[an optimally tuned hybrid (PBE-based)] monoclinic Cu2HgSiSeS3 in Cm, monoclinic: tuned amount of Fock exchange in the short range = 27.0 %, Wannier function spread (tuning orbital) = 0.68 Å²
[an optimally tuned hybrid (PBE-based)] monoclinic YZrF7 (yttrium zirconium fluoride) in P21, monoclinic: tuned amount of Fock exchange in the short range = 43.8 %, Wannier function spread (tuning orbital) = 0.58 Å²
[an optimally tuned hybrid (PBE-based)] monoclinic Sr2B2O5 in P21/c, monoclinic: tuned amount of Fock exchange in the short range = 35.0 %, Wannier function spread (tuning orbital) = 1.26 Å²
[an optimally tuned hybrid (PBE-based)] β-Y2Si2O7: tuned amount of Fock exchange in the short range = 33.1 %, Wannier function spread (tuning orbital) = 0.95 Å²
[an optimally tuned hybrid (PBE-based)] double perovskite Sr2AlTaO6 in Fm-3m: tuned amount of Fock exchange in the short range = 27.2 %, Wannier function spread (tuning orbital) = 1.18 Å²
[an optimally tuned hybrid (PBE-based)] wolframite-type ScNbO4 in P2/c, monoclinic: tuned amount of Fock exchange in the short range = 23.1 %, Wannier function spread (tuning orbital) = 1.11 Å²
[an optimally tuned hybrid (PBE-based)] monoclinic Th(SeO3)(SeO4) in P21/c, monoclinic: tuned amount of Fock exchange in the short range = 28.4 %, Wannier function spread (tuning orbital) = 1.95 Å²
[an optimally tuned hybrid (PBE-based)] trigonal SrCd2As2 (strontium cadmium arsenide) in P-3m1, trigonal: tuned amount of Fock exchange in the short range = 23.8 %, Wannier function spread (tuning orbital) = 4.05 Å²